{"compound": "orthorhombic Pt2Ge6Ir2S7", "space_group": "Cmc21, orthorhombic", "method": "HSE06", "theoretical band gap Eg [eV]": 1.86}
{"compound": "orthorhombic VRuB3", "space_group": "Cmcm, orthorhombic", "method": "r2SCAN", "theoretical band gap Eg [eV]": 0.00}
{"compound": "NaAgRh2O4", "space_group": "P2/m", "method": "r2SCAN", "theoretical band gap Eg [eV]": 0.81}
{"compound": "rhombohedral BaCO3 (barium carbonate)", "space_group": "R3m, rhombohedral", "method": "HSE06", "theoretical band gap Eg [eV]": 6.54}
{"compound": "monoclinic Rb2AgRhI6", "space_group": "C2/m, monoclinic", "system": "spin-unpolarized", "method": "r2SCAN+rVV10", "theoretical band gap Eg [eV]": 0.98}
{"compound": "cubic ThCoBi", "space_group": "F-43m, cubic", "method": "HSE06", "theoretical band gap Eg [eV]": 1.09}
{"compound": "BaZnPF", "space_group": "P4/nmm", "method": "r2SCAN", "theoretical band gap Eg [eV]": 0.73}
{"compound": "triclinic Cs4LuSc3O8", "space_group": "P1, triclinic", "method": "r2SCAN", "theoretical band gap Eg [eV]": 4.16}